DFT results

Within r2SCAN-D4/SMD//B3LYP-D4, Si-O cleavage by aqueous HF/H3PO4 in a Si(OH)2F-OSi(OH)3 cluster representing SiO2 (explicit solvation by 3 extra waters, 1 molar etchant in preassociated form, associative channel) (remark: this method missed its lab check; the change with temperature is unreliable) is found to have a base-10 logarithm of the per-bond Eyring rate in s⁻¹ at 80 °C and a pre-associated etchant concentration of 1 mol L⁻¹ of 6.2 and a base-10 logarithm of the per-bond Eyring rate in s⁻¹ at 160 °C and a pre-associated etchant concentration of 1 mol L⁻¹ of 5.1.

the aqueous cleavage of the Sn-O bond of Sn(CH3)(OH)2-OSn(OH)2CH3 (a cluster model of a tin-oxo resist) by HO2⁻ (keeping its O-O bond) (pathway with the entering group first bound to the metal, at 1 M etchant with 3 more explicit waters) was studied in LC-ωPBE-D3(BJ)/SMD//B3LYP-D4 (remark: this method missed its lab check; the change with temperature is unreliable; rough, as its top isn't a saddle; the metal has fewer neighbors than in many solids, so may react far more easily than its film; the metal may hold too few waters; ωB97M-V's barriers on metals are below measured ones; forms with a further bridge, which can be much lower, were left out), where its decadic logarithm of the Eyring–Polanyi rate per bond in s⁻¹ at 80 °C with etchant at 1 mol dm⁻³ equals 7.6.

the aqueous cleavage of the Si-N bond of Si(NH2)3-NH2 (a cluster model of silicon nitride) by HF with H3O⁺ (3 further explicit waters, etchant at 1 mol/L, its parts already together, associative path) was studied in PBE0-D3(BJ)/SMD//B3LYP-D4 (remark: this method missed its lab check; the change with temperature is unreliable; ωB97M-V's Si-N barriers are far below those from measured etch rates), where its base-10 logarithm of the per-bond Eyring rate in s⁻¹ at 80 °C and a pre-associated etchant concentration of 1 mol L⁻¹ equals 7.3.

Within LC-ωPBE-D3(BJ)/SMD//B3LYP-D4, the aqueous cleavage of the Si-N bond of Si(NHSiH3)(NH2)2-NH2 (a cluster model of silicon nitride) by HF (3 further explicit waters, etchant at 1 mol/L, associative path) (remark: this method missed its lab check; the change with temperature is unreliable; ωB97M-V's Si-N barriers are far below those from measured etch rates) is found to have a decadic logarithm of the Eyring–Polanyi rate per bond in s⁻¹ at 80 °C with etchant at 1 mol dm⁻³ of 9.9.

the aqueous scission of the germanium–oxygen bond in GeCl3-OGeH3 (a molecular model for GeO2) by HF in the presence of H3O⁺ (explicit solvation by 3 extra waters, 1 molar etchant in preassociated form, associative channel) was studied in r2SCAN-D4/SMD//B3LYP-D4 (remark: this method missed its lab check; the change with temperature is unreliable), where its base-10 logarithm of the per-bond Eyring rate in s⁻¹ at 80 °C and a pre-associated etchant concentration of 1 mol L⁻¹ equals 4.2.

Within DLPNO-CCSD(T)/CBS//B3LYP-D4 plus ωB97M-V/SMD solvation, the aqueous cleavage of the Si-Si bond of Si(SiH3)(CH3)(OH)-SiH3 (a cluster model of silicon with carbon) by HF (1 M etchant, 3 more waters treated explicitly, associative channel) (remark: this method missed its lab check; the change with temperature is unreliable) is found to have a decadic logarithm of the Eyring–Polanyi rate per bond in s⁻¹ at 80 °C with etchant at 1 mol dm⁻³ of -2.8.

Within r2SCAN-D4/SMD//B3LYP-D4, the aqueous cleavage of the Sn-O bond of Sn(OH)3-OZn(OH)(H2O)2 (a cluster model of an oxide of In, Ga, Zn or Sn, such as IGZO or ITO) by HF with H3O⁺ (3 further explicit waters, etchant at 1 mol/L, its parts already together, a path on which the metal first binds the new group) (remark: this method missed its lab check; the change with temperature is unreliable; the metal has fewer neighbors than in many solids, so may react far more easily than its film; the metal may hold too few waters; ωB97M-V's barriers on metals are below measured ones; forms with a further bridge, which can be much lower, were left out) is found to have a base-10 logarithm of the per-bond Eyring rate in s⁻¹ at 80 °C and a pre-associated etchant concentration of 1 mol L⁻¹ of 8.0.

the aqueous cleavage of the Al-O bond of [Al(OH)3-OSi(OH)3]⁻ (a cluster model of a silicate of Al) by OH⁻ (3 further explicit waters, etchant at 1 mol/L, hydrolysis) was studied in r2SCAN-D4/SMD//B3LYP-D4 (remark: this method missed its lab check; the change with temperature is unreliable; continuum solvation is poor at so high a charge; the metal has fewer neighbors than in many solids, so may react far more easily than its film; the metal may hold too few waters; ωB97M-V's barriers on metals are below measured ones; forms with a further bridge, which can be much lower, were left out), where its decadic logarithm of the Eyring–Polanyi rate per bond in s⁻¹ at 80 °C with etchant at 1 mol dm⁻³ equals 6.1.